First-principles data

r²SCAN gives the (111) surface of pyrochlore Eu2Ru2O7 a r²SCAN adsorption energy E_ads of molecularly adsorbed H2 of -0.45 eV.

r²SCAN predicts that the (100) surface of BaMo3O10 in P21/c, No. 14 has a r²SCAN adsorption energy E_ads of molecularly adsorbed H2 of -0.08 eV.

r²SCAN predicts that the (110) surface of CaPbTe2 in P4/mmm has a r²SCAN adsorption energy E_ads of molecularly adsorbed H2 of -0.11 eV.

r²SCAN gives the (100) surface of rock-salt ScSe in Fm-3m a r²SCAN adsorption energy E_ads of molecularly adsorbed H2 of -0.13 eV.